* Wulff shape of non-polar orthorhombic (Pbcn) HfO2, with water at a chemical potential of -1.5 eV from a free molecule's energy at 0 K, built from the faces (001), (010), (011), (100), (101), (110), (111): r2SCAN+rVV10 (remark: not checked against measurements) area share of the (110) faces 28 %, area share of the (111) faces 57 %, area share of the (100) faces 2 %, area share of the (001) faces 9 %, area share of the (010) faces 4 %, area share of the (011) faces 0.0 %
* the Wulff shape of rutile (P42/mnm) TiO2, with water at a chemical potential of -1.5 eV from a free molecule's energy at 0 K, built from the faces (001), (100), (101), (110): r2SCAN+rVV10 (remark: not checked against measurements) area share of the (110) faces 62 %, area share of the (101) faces 32 %, area share of the (100) faces 6 %, area share of the (001) faces 1 %
* Wulff shape of non-polar orthorhombic (Pbcn) Hf0.5Zr0.5O2, bare, built from the faces (001), (010), (011), (100), (101), (110), (111): r2SCAN+rVV10 (remark: not checked against measurements) area share of the (110) faces 12 %, area share of the (111) faces 58 %, area share of the (010) faces 13 %, area share of the (100) faces 0.0 %, area share of the (001) faces 6 %, area share of the (011) faces 3 %